First-principles data

InAs (F-43m) with Zr replacing 3.12% of the In atoms (5.6×10²⁰ cm⁻³), periodic array of neutral dopants, at the undoped r2SCAN+rVV10 lattice, site symmetry 222; DFT (r2SCAN) (remark: not checked against measurements; another form is close in energy, and other methods may prefer it; dopant states pin the Fermi level, so the carrier count is an estimate); SOC correction to E<sub>F</sub> − E<sub>C</sub> in a rigid-band model of the pristine host at equal electron density 0.005 eV
F–Si(111) (one Si–F bond per top-layer atom), Cl atom (in BCl2; bonded to B; one of 2 alike) of reacted BCl3 (split into BCl2F (with F from the slab, with no bond to the surface) and Cl (on Si)), coverage 0.87 per nm²; r²SCAN on r²SCAN+rVV10 geometries (remark: an idealized termination; other products may be lower); net Bader charge of the chlorine atom in the ground state -0.69 e; final-state partial charge on Cl from Bader analysis, including the charge of the core hole 0.09 e; Bader electrons gained by the adsorbate upon core-hole creation (overestimates the charge transfer) 0.11
phosphosilicate glass with one P to eight Si (modelled as Si32P4O74), reaction P-O + H2S → P-SH + H-O of one molecule with one P-O bond, at one 1.58 Å bond picked for a low transition state, with the attacked P bonded to 4 O, and the leaving O to 1 P and 1 Si at an angle of 143° to the bond; PBE0-D3(BJ) on r²SCAN+rVV10 geometries (remark: the glass is a bond-switching model; the highest of 2 saddles; a higher saddle may lie on the way); computed E<sub>LUMO</sub> − E<sub>HOMO</sub> at Γ for the TS cell 6.68 eV
cubic Y<sub>2</sub>O<sub>3</sub>, hafnium–oxygen defect pair (Hf<sub>Y</sub>–O<sub>i</sub>), charge 0, spin 1/2, on the Y site with 6 O at a mean 2.28 Å, about C1 symmetry; DD-PBE0 on HSE06 geometries (remark: this charge is never the stable one); total spin-up minus spin-down population of the Hf atoms -0.01 electrons; total spin-up minus spin-down population of the O atoms 1.01 electrons; total spin-up minus spin-down population of the Y atoms 0.00 electrons
silicon (amorphous, hydrogenated, 10 at.% H, cell formula H<sub>12</sub>Si<sub>108</sub>), one Kr atom, at one cell's bottleneck, in a ring of 16 Si atoms, centred 1.36 Å from the nearest atom of the undisturbed glass, closest contact Kr to H 2.31 Å; r²SCAN+rVV10 (remark: not checked against measurements; a learned potential made the glass); overall permeation barrier along the optimal minimum-energy path (MEP) through the glass, referenced to the isolated gas species 2.48 eV; energy barrier for diffusion along the easiest path through the glass (highest point minus lowest-energy site) 2.17 eV; zero-point contribution to the permeation barrier 0.02 eV
free-standing θ-Al<sub>2</sub>O<sub>3</sub>(010) slab (C2/m) with 10 cation layers, indexed on a 11.8 × 2.9 × 5.6 Å cell, with 3 HF taken up on each face per 64 Å² cell; r²SCAN+rVV10 (remark: not checked against measurements); effective coordination number in cation layer 1 from the surface, averaged over both faces 4.0; effective coordination number in cation layer 2 from the surface, averaged over both faces 4.9; effective coordination number in cation layer 3 from the surface, averaged over both faces 4.9; effective coordination number in cation layer 4 from the surface, averaged over both faces 4.9; effective coordination number in cation layer 5 from the surface, averaged over both faces 4.9
Si–N bond-breaking reaction of the SiCN model cluster Si(CH<sub>2</sub>SiH<sub>3</sub>)(OH)<sub>2</sub>-NHSiH<sub>3</sub> with HF and H<sub>3</sub>PO<sub>4</sub> in water, 3 further explicit waters, etchant at 1 mol/L, its parts already together, associative path; ωB97M-V/SMD//B3LYP-D4 (remark: this method missed its lab check; ωB97M-V's Si-N barriers are far below those from measured etch rates); overall free-energy barrier ΔG‡ (25 °C, largest climb from the reactants or any earlier minimum) 44.0 kJ mol⁻¹; log10 of the per-bond transition state theory rate in s⁻¹ at 25 °C with 1 M preformed etchant complex 5.1
the reaction CH3CH2OH* + Cl* → CH3CH2O* + HCl* on Mo(110) precovered with 8.0 Cl per nm², 1.12 nm² cell; r²SCAN+rVV10//rev-vdW-DF2 (remark: the same calculation in rev-vdW-DF2 missed its lab check on clean surfaces' barriers; the barrier may be too high, as the path starts above the reactants' lowest state; the layer rearranges into a higher form than its reference, and a lower one may exist; it binds differently on the clean surface); E<sub>TS</sub>(covered) − E<sub>TS</sub>(clean), both relative to the gas phase 1.62 eV
O-covered (3.8 per nm²) rearranged C54-TiSi<sub>2</sub>(001), starting from the bare surface, 1.57 nm² cell; r²SCAN+rVV10 (remark: a rebuilt layer, which a real surface needn't reach); number of back bonds broken in the simulation cell 10
zircon-type ZrSiO<sub>4</sub>, interstitial chlorine atom (Cl<sub>i</sub>); DD-RSH-CAM (remark: a lower state may be missing; this method missed its lab check on levels); spectral width of the emission at room temperature (e⁻ capture, initial q = 0) 0.89 eV
3C-SiC in F-43m, Au on Si's site, 3C polytype, charge 0, spin 3/2, about Td symmetry, nucleus: Si with 4 C at 1.88 to 1.89 Å, 6.18 Å from the atom with the most spin, mean of 12 alike; r²SCAN on HSE06 geometries; net unpaired spin inside the atomic Voronoi polyhedron 0.004 electrons
monoclinic HfO<sub>2</sub>, silicon–zirconium defect pair (SiHf–ZrHf), charge 0; DFT (r2SCAN) (remark: such values missed their lab check); O 1s binding energy shift relative to defect-free bulk in the initial-state approximation (single atom 3.0 Å from the defect centre) -0.71 eV; initial-state ΔE<sub>B</sub>(O 1s), defective minus perfect crystal, for a single atom 3.1 Å from the defect centre (lower signed value of 2 site types there) -0.70 eV; initial-state O 1s core-level shift (CLS, binding-energy scale) from pristine bulk for one atom in the shell 3.1 Å from the defect center, higher in value of the shell's 2 site classes 0.04 eV; O 1s binding energy shift relative to defect-free bulk in the initial-state approximation (single atom 3.2 Å from the defect centre) -0.11 eV; O 1s binding energy shift relative to defect-free bulk in the initial-state approximation (single atom 3.3 Å from the defect centre) 0.55 eV; O 1s binding energy shift relative to defect-free bulk in the initial-state approximation (single atom 3.9 Å from the defect centre) 0.00 eV
amorphous InGaZnO_x (In/Ga/Zn molar ratio 3/2/1), In atom (bonded to 5 O and 1 H; to 6 O without the defect; 2.01 Å from the defect) at an O vacancy holding one H (charge -1; as H on metal; the missing O was bonded to 3 In; nearest metals In at 1.9 Å, In at 2.0 Å, In at 2.4 Å, In at 3.0 Å and Ga at 3.5 Å); DFT (r2SCAN) (remark: not checked against measurements; a learned potential made the glass; metals trap two of the electrons, and in HSE06 such forms are almost never as stable as charge +1; without the cell's charged background, about 0.2 eV higher per unit of positive charge; with the core hole its sign may differ); initial-state chemical shift of the In 1s binding energy from its mean in the defect-free film -0.29 eV; In 1s BE shift (initial state only, same atom, defective minus pristine) 0.17 eV
amorphous oxide of In and Ga in the atomic ratio 3:1, O atom (neighbours In at 2.10 Å (which has 4 O), In at 2.17 Å (4 O), In at 2.18 Å (6 O), In at 2.25 Å (7 O); 2.7 Å from the defect) at an O vacancy (charge 0; the missing O was bonded to 4 In; nearest metals In at 1.7 Å, In at 2.2 Å, In at 2.4 Å, In at 2.8 Å and In at 3.3 Å), 1 eV broadening, energy scale calibrated to ZnO's measured peak; r²SCAN with a full core hole (remark: not checked against measurements; a learned potential made the glass; it may ionize in a larger cell); X-ray absorption cross-section σ at O K-edge peak 1 of 3 1.02 Mb; O K-edge absorption cross section at the 2nd of 3 peaks 0.80 Mb; photoabsorption cross-section σ at the 3rd of 3 O K-edge peaks 0.63 Mb
amorphous InGaZnO<sub>4</sub> quenched at 3 K/ps, O atom (bonded to 2 In and 1 Zn; to 2 In and 2 Zn without the defect; 1.69 Å from the defect) at an O vacancy (charge +2; the missing O was bonded to 2 In and 2 Zn; nearest metals Zn at 2.1 Å, In at 2.2 Å, In at 2.3 Å, Zn at 2.5 Å and Ga at 2.7 Å); LAK on r²SCAN geometries (remark: such values missed their lab check; a learned potential made the glass; includes a lasting rearrangement of the glass); C_Q(¹⁷O) 4.66 MHz
hexagonal La<sub>2</sub>O<sub>3</sub>, cobalt-on-lanthanum substitution (CoLa), net spin 3 μB at charge -1 and 2 μB at charge -2, in a metastable form at charge -1; HISS (remark: it has rearranged away from the named sites; such values missed their lab check); Franck–Condon relaxation energy in charge state -1 after a vertical transition from charge state -2 1.26 eV; dimensionless Huang–Rhys coupling constant S for the defect relaxing in charge state -1 from its charge -2 geometry 48; ħΩ (charge -1, -1/-2 configuration coordinate) 22 meV; Franck–Condon relaxation energy in charge state -2 after a vertical transition from charge state -1 1.35 eV; dimensionless Huang–Rhys coupling constant S for the defect relaxing in charge state -2 from its charge -1 geometry 49; ħΩ (charge -2, -1/-2 configuration coordinate) 24 meV
nickel silicide NiSi in Pnma, free-standing (100) slab, 1.28 nm thick,, 20 atomic layers, both faces Si-terminated and cut 0.87 Å above the next Ni layer, with 5.4 F atoms/nm² adsorbed in an ordered layer on the top face; DFT (r2SCAN); relaxed interlayer distance between layers 1 and 2 from the top 0.868 Å; relaxed interlayer distance between layers 2 and 3 from the top 0.123 Å; relaxed interlayer distance between layers 3 and 4 from the top 0.640 Å
zinc interstitial close to the amorphous Al<sub>2</sub>O<sub>3</sub>/amorphous InGa<sub>3</sub>Zn<sub>2</sub>O<sub>8</sub> interface, 4.7 Å into the amorphous InGa3Zn2O8 from interface 2, bonded to 5 O at charge +2; HISS (remark: one site in one model; shallow levels aren't counted; includes a wider rearrangement of the stack; the defect moves or rebonds away from this site); thermodynamically stable charge state for all Fermi levels in the gap of amorphous InGa<sub>3</sub>Zn<sub>2</sub>O<sub>8</sub> 2 e
the reaction 5 Mo(C6H6)2(g) + 3 SiHCl3(g) + 3 H2(g) → Mo5Si3(s) + 10 C6H6(g) + 9 HCl(g); rev-vdW-DF2 (remark: this method missed its lab check, putting depositions too far uphill); ΔE<sub>elec</sub> of reaction -3.76 eV; thermodynamic driving force as ΔG of reaction at 200 °C, each gas at 1 bar -9.58 eV; thermodynamic driving force as ΔG of reaction at 300 °C, each gas at 1 bar -10.78 eV; thermodynamic driving force as ΔG of reaction at 400 °C, each gas at 1 bar -11.98 eV
interstitial O near the interface of Hf<sub>0.5</sub>Zr<sub>0.5</sub>O<sub>2</sub>/SiO<sub>2</sub> on Si(001), 1.5 Å into the amorphous SiO2 from interface 3, the second interface of SiO2 with Hf0.5Zr0.5O2, bonded to 1 O + 1 Si at charge 0, bonded to 2 Si at charge -2; DFT (r2SCAN) (remark: one site in one model; shallow levels aren't counted); thermodynamically stable charge state across the entire band gap of Si -2 e
dissociation of adsorbed Al(CH<sub>3</sub>)<sub>2</sub>Cl<sub>2</sub> into adsorbed Al(CH<sub>3</sub>)<sub>2</sub>Cl and Cl on the Al/Ru-terminated RuAl(110) surface; RPBE//rev-vdW-DF2 (remark: a bond is so stretched that an adsorbate may be little more than its pieces; no saddle was found on the path; further bonds break past the saddle; the top lies below the separated reactants or products); energy of the highest point on the proposed path relative to the adsorbed reactant -0.07 eV
single oxygen vacancy near the interface between (100)-oriented orthorhombic HfO<sub>2</sub> and the amorphous SiO<sub>2</sub> beneath it, 0.3 Å into the orthorhombic HfO2 from interface 2, at a site bonded to 2 Hf + 1 Si; hybrid DFT (HSE06) (remark: one site in one model; this method missed its lab check); -1/-2 CTL referenced to the VBM of amorphous SiO<sub>2</sub> 5.96 eV; CTL (-1/-2) depth below the a-SiO<sub>2</sub> CBM 1.52 eV
gas-phase reaction Hf(CH3)2Cp2 + Si(OH)(NH2)3 → Hf(OSi(NH2)3)(CH3)2Cp + CpH, second reactant: a molecular model of a silanol on nitride; surface modeled: silicon nitride; ωB97M-V//ωB97X-D3(BJ) (remark: not checked against measurements; the new group bends back onto the metal, which a surface may not allow); heat of reaction ΔH at 298 K -6.6 kJ mol⁻¹; reaction Gibbs free energy (T = 100 °C, p = 1 bar) -4.9 kJ mol⁻¹; reaction Gibbs free energy (T = 200 °C, p = 1 bar) -3.6 kJ mol⁻¹; reaction Gibbs free energy (T = 300 °C, p = 1 bar) -2.1 kJ mol⁻¹; reaction Gibbs free energy (T = 400 °C, p = 1 bar) -0.4 kJ mol⁻¹
interstitial Ir in amorphous Hf<sub>2</sub>Si<sub>2</sub>O<sub>5</sub>N<sub>2</sub>, charge +1, mean over cells; HSE06 on r²SCAN geometries (remark: not checked against measurements; a learned potential made the glass; a lower path may be missing); barrier for 10 Å migration out of its deepest site 3.31 eV